With TM, we obtain for a neutral missing oxygen atom (2-fold site) in a sheet of copper sulfate (24-atom supercell) (remark: doubtful) an ionization potential of 7.3 eV.

Calculations on In substituting for Si in orthorhombic ZnSiN2 (space group Pna21) (1 in 8) with GGA-PBEsol yield a substitution energy of 5.9 eV.

With r2SCAN meta-GGA, we obtain for zirconium substituting for titanium in tetragonal Al₄ScTi₂ (space group I4/mmm, #139) (1 of 8 replaced) a substitution energy of 0.3 eV.

With GGA-PBEsol, we obtain for tetragonal CoMgNNi₂ (space group P4/mmm, #123) a bulk modulus of 194 GPa.

With TM, we obtain for the monoclinic Ag₂Cr₂S₆Sb(010) surface (space group C2/m, #12) (thickness t = 5.4 Å) an electron affinity of 4.9 eV.

With PBEsol+DMFT, we obtain for lithium substituting for zinc in rhombohedral Ca₂Rh₃Zn (space group R-3m, #166) (1 of 4 replaced) a largest lasting moment of a d shell in the paramagnet of 0.155 μB and a largest instantaneous moment of a d shell of 1.095 μB.

With GGA-PBEsol, we obtain for magnesium substituting for indium (site 2 of 2) in rhombohedral GaIn₂N₄Sc (space group R3m, #160) (1 of 8 replaced) a substitution energy of -1.2 eV.

Calculations on germanium substituting for indium (site 2 of 2) in indium vanadate-I (1 of 4 replaced) with r²SCAN+D3(BJ) yield a net spin moment of the cell of 1 μB and a largest spin moment on one atom of 0.352 μB.

With r2SCAN meta-GGA, we obtain for germanium substituting for silicon in wurtz-stannite Cu₂FeS₄Si (1 of 4 replaced) a substitution energy of 0.9 eV.

With HSE06 hybrid DFT, we obtain for indium substituting for niobium in trigonal niobium monosulfide (space group P3m1, #156) (1 of 18 replaced) a density of states within about 0.4 eV of the Fermi level of 0.521 states/eV per atom.

Calculations on the orthorhombic PbTe₂(001) surface (space group Pnnm, #58) (thickness t = 7.1 Å) with HISS+SOC (remark: doubtful: it includes the strain energy of another functional's geometry) yield a surface energy of 0.3 J/m².

With r²SCAN+rVV10, we obtain for a neutral Co vacancy in RhCo2Ni3Al6 (space group P4/mmm) (48-atom cell, from the pure elements) (remark: doubtful: it includes the strain energy of another functional's geometry) a formation energy of 1.3 eV.

Calculations on nitrogen substituting for oxygen in rhombohedral B₂O₆RaSn (space group R-3, #148) (1 of 18 replaced) with GGA-PBEsol yield a net spin moment of the cell of 1 μB and a largest spin moment on one atom of 0.462 μB.

With r²SCAN+rVV10, we obtain for germanium substituting for molybdenum in molybdite (molybdenum trioxide) (doped with 12.5% germanium) a lattice constant a of 13.76 Å, a lattice constant b of 3.668 Å, a lattice constant c of 3.880 Å, a mean distance from the doped site to its 4 nearest neighbours of 1.869 Å and a change in volume per atom of -1.005 %.

With r2SCAN meta-GGA, we obtain for monoclinic C₈Hf₅TaW₂ (space group P2/m, #10) a mean distance from Ta to its 6 nearest neighbours of 2.249 Å and a mean distance from Hf to its 6 nearest neighbours of 2.296 Å.

Calculations on sulfur substituting for arsenic (site 3 of 5) in monoclinic Al₃As₅In₃P (space group Pm, #6) (1 of 10 replaced) with DFT-LDA (remark: doubtful: it includes the strain energy of another functional's geometry) yield a substitution energy of -0.3 eV.

With HSE06 hybrid DFT, we obtain for the (110) surface of Heusler YCu2In (space group Fm-3m) (9.2 Å film) (remark: doubtful: the cells may differ in a second way, such as a distortion that only some of them made, so their differences needn't come from the stated change) a work function of 3.9 eV.

Calculations on a neutral Sr vacancy in SrCa2Pd2 (space group P4/mbm) (30-atom cell) with r²SCAN+D3(BJ) yield a density of states within about 0.4 eV of the Fermi level of 0.432 states/eV per atom.

Calculations on the cubic Ga₂LaSc(110) surface (space group Fm-3m, #225) (thickness t = 12.5 Å) with HSE06 hybrid DFT yield a theoretical band gap of 0.0 eV.

Calculations on the (001) surface of Au3CuIn (space group P21/c) (8.3 Å film) with r2SCAN meta-GGA (remark: doubtful: it includes the strain energy of another functional's geometry) yield a surface energy of 0.9 J/m².

Calculations on the trigonal In₆MgSn₂(11-20) surface (space group P-3m1, #164) (thickness t = 10.3 Å) with GGA-PBEsol (remark: doubtful) yield a density of states within about 0.2 eV of the Fermi level of 0.374 states/eV per atom.

With r2SCAN meta-GGA, we obtain for monoclinic BaCaZn (space group C2/m, #12) a lattice constant a of 16.56 Å, a lattice constant b of 4.543 Å, a lattice constant c of 6.423 Å, a density of 3.457 g/cm³, a mean distance to the nearest neighbour of 3.038 Å and a β of the conventional cell of 105.1 °.

With SCAN+rVV10, we obtain for a neutral La vacancy (14-fold site) in Mg3La4 (space group P2/m) (28-atom cell) a density of states within about 0.4 eV of the Fermi level of 1.188 states/eV per atom.

Calculations on the cubic Cs₂F₆RuTl(110) surface (space group Fm-3m, #225) (thickness t = 6.5 Å) with r²SCAN+D3(BJ)-ATM yield a net magnetic moment of 0.1 μB per atom.